First-principles data

formula & symmetry & system & theory & remark & result \\
\hline
Ba3AsP2(21-32) slab & P-62m, #189 & - & r²SCAN+rVV10 & may be polar & surface energy 0.8 J/m² \\
InAg2BS4 & I-4, #82 & - & DFT-r2SCAN & - & energy of formation -0.5 eV per atom \\
CdBeGe2As4 & I-42m, #121 & start: HSE06 & G0W0 from HSE06 & - & least direct gap by G0W0 from HSE06 0.48 eV; excess of the least direct gap over the band gap by G0W0 from HSE06 0.11 eV \\
Sc8ZrN6 & R-3 & gap: HSE06, wavelength: 365, period: 100, width: 30, height: 150 & an index that was given by hand & with an index that was given by hand & wire-grid extinction ratio at 365 nm 8.1 dB; wire-grid transmittance at 365 nm 82 %; film's refractive index n at 365 nm 2.88; film's extinction coefficient k at 365 nm 0.55 \\
NbHfO4 & I41md, #109 & - & DFT-HSE06 & without scattering by spins & lattice thermal conductivity along a at 300 K by the Boltzmann equation in HSE06 10.40 W/(m K); lattice thermal conductivity along b at 300 K by the Boltzmann equation in HSE06 10.40 W/(m K); lattice thermal conductivity along c at 300 K by the Boltzmann equation in HSE06 11.92 W/(m K); mean lattice thermal conductivity with one isotope of each element at 300 K by the Boltzmann equation in HSE06 10.93 W/(m K); lattice thermal conductivity in its best direction at 300 K by the Boltzmann equation in HSE06 11.92 W/(m K) \\
InZn2AgTe4 & I-4, #82 & carriers: electrons & HSE06 with spin-orbit coupling where it matters, at 300 K & - & density-of-states mass of the electrons in HSE06 0.10 mₑ \\
Mg2GeSiP4 & I-4, #82 & - & DFT-r2SCAN & - & lattice thermal conductivity in its best direction at 300 K by the Boltzmann equation in r2SCAN 22.00 W/(m K) \\
Sn4Cu3SrO12 & Im-3, #204 & - & r²SCAN+U+rVV10 & - & energy of formation -1.8 eV per atom \\
TbTeBr & Pmmn, #59 & gap: HSE06, wavelength: 193, period: 100, width: 30, height: 150 & an index that was given by hand & with an index that was given by hand & wire-grid extinction ratio at 193 nm 32.2 dB; wire-grid transmittance at 193 nm 26 %; film's refractive index n at 193 nm 2.33; film's extinction coefficient k at 193 nm 1.61 \\
Cu3Ba2O5 & Cmmm, #65 & - & Boltzmann equation in the hybrid HSE06 & without scattering by spins & ratio of the best direction's lattice thermal conductivity to the worst's at 300 K by the Boltzmann equation in HSE06 2.14; lattice thermal conductivity in its worst direction at 300 K by the Boltzmann equation in HSE06 3.15 W/(m K); mean lattice thermal conductivity in HSE06 at 300 K 4.99 W/(m K) \\
chalcopyrite MgGeSb2 & - & - & r²SCAN+rVV10 & - & lattice thermal conductivity along a at 300 K by the Boltzmann equation in r2SCAN 8.02 W/(m K); lattice thermal conductivity along b at 300 K by the Boltzmann equation in r2SCAN 8.02 W/(m K); lattice thermal conductivity along c at 300 K by the Boltzmann equation in r2SCAN 8.11 W/(m K); free path beyond which half of the heat is carried at 300 K by the Boltzmann equation in r2SCAN 168.1 nm; mean lattice thermal conductivity with one isotope of each element at 300 K by the Boltzmann equation in r2SCAN 8.16 W/(m K); share of the heat-carrying phonons' scattering that is by four-phonon collisions at 300 K by the Boltzmann equation in r2SCAN 16.4 % \\
Sn4LiSe5 & I4/m, #87 & - & DFT-r2SCAN & - & net moment 0.0 μB per atom \\